First-principles data

Formula, Symmetry, Method, Total magnetic moment per atom [μB per atom]
ordered HgSe0.25S0.75, R3m, r²SCAN, 0.00